{"formula": "AsSeCl", "sg": "C2/m", "case": "neutral Se vacancy, 36-atom cell, from the pure elements", "xc": "rVV10", "formation energy [eV]": 1.20}
{"formula": "Zr6CN", "sg": "P-31c", "case": "N_i⁰, 32-site supercell, all Δμ = 0 relative to the elemental phases", "xc": "PET-OMat-S (machine-learned potential)", "formation energy [eV]": -3.87}